r2SCAN+rVV10 gives hexagonal K3PoS2 in P-62m a zz component of the Po electric-field-gradient tensor in its principal axis system of 155 ×10²¹ V/m², a (V_xx − V_yy)/V_zz at the Po site of 0.00, a zz component of the S electric-field-gradient tensor in its principal axis system of 29.0 ×10²¹ V/m², a (V_xx − V_yy)/V_zz at the S site of 0.00, an unsigned quadrupole coupling constant (QCC) of S of 48.6 MHz and a highest NQR transition frequency for S of 24.3 MHz. r2SCAN+rVV10 gives Ca3PI3 in I4132 a zz component of the I electric-field-gradient tensor in its principal axis system of 8.95 ×10²¹ V/m², a (V_xx − V_yy)/V_zz at the I site of 0.47, an unsigned quadrupole coupling constant (QCC) of I of 149 MHz and a highest NQR transition frequency for I of 43.0 MHz. r2SCAN+rVV10 predicts that orthorhombic La5Sb4Te in Immm has a zz component of the Te electric-field-gradient tensor in its principal axis system of -2.40 ×10²¹ V/m² and a (V_xx − V_yy)/V_zz at the Te site of 0.83. r2SCAN+rVV10 gives orthorhombic CuUSn2S5 in Cmc21 a zz component of the Cu electric-field-gradient tensor in its principal axis system of -3.91 ×10²¹ V/m², a (V_xx − V_yy)/V_zz at the Cu site of 0.81, an unsigned quadrupole coupling constant (QCC) of Cu of 20.8 MHz and a highest NQR transition frequency for Cu of 11.5 MHz. r2SCAN+rVV10 gives monoclinic TaSbSe4 in C2/m a zz component of the Ta electric-field-gradient tensor in its principal axis system of -15.5 ×10²¹ V/m², a (V_xx − V_yy)/V_zz at the Ta site of 0.68, an unsigned quadrupole coupling constant (QCC) of Ta of 1184 MHz, a highest NQR transition frequency for Ta of 241 MHz, a zz component of the Sb electric-field-gradient tensor in its principal axis system of 5.46 ×10²¹ V/m² and a (V_xx − V_yy)/V_zz at the Sb site of 0.17. r2SCAN predicts that tetragonal Er2Ti2O5S2 in I4/mmm has a zz component of the Ti electric-field-gradient tensor in its principal axis system of 2.89 ×10²¹ V/m², a (V_xx − V_yy)/V_zz at the Ti site of 0.00, an unsigned quadrupole coupling constant (QCC) of Ti of 17.3 MHz, a highest NQR transition frequency for Ti of 3.70 MHz, a zz component of the S electric-field-gradient tensor in its principal axis system of 0.63 ×10²¹ V/m² and a (V_xx − V_yy)/V_zz at the S site of 0.00. r2SCAN predicts that tetragonal Sr2Pd4CuP3 in P-4m2 has a zz component of the Sr electric-field-gradient tensor in its principal axis system of 0.22 ×10²¹ V/m², a (V_xx − V_yy)/V_zz at the Sr site of 0.96, an unsigned quadrupole coupling constant (QCC) of Sr of 1.61 MHz, a highest NQR transition frequency for Sr of 0.248 MHz, a zz component of the Cu electric-field-gradient tensor in its principal axis system of 2.99 ×10²¹ V/m² and a (V_xx − V_yy)/V_zz at the Cu site of 0.00. r2SCAN+U predicts that La2ZnMnO6 in R-3 has a zz component of the La electric-field-gradient tensor in its principal axis system of 8.47 ×10²¹ V/m², a (V_xx − V_yy)/V_zz at the La site of 0.00, an unsigned quadrupole coupling constant (QCC) of La of 42.2 MHz, a highest NQR transition frequency for La of 9.04 MHz, a zz component of the Zn electric-field-gradient tensor in its principal axis system of 0.89 ×10²¹ V/m² and a (V_xx − V_yy)/V_zz at the Zn site of 0.00.